Simulation summary

crystal	space group	theory	result
AlNbO4 (aluminum niobium oxide)	P-4m2, tetragonal	PBE	atomic volume 10.1 Å3/atom
cubic CaRuO3	Pm-3m, cubic	PBEsol	average DOS within approximately ±0.2 eV of the Fermi level 0.573 states/eV per atom; spin polarisation near the Fermi level 9.13 %; maximum site-projected spin moment 1.008 Bohr magnetons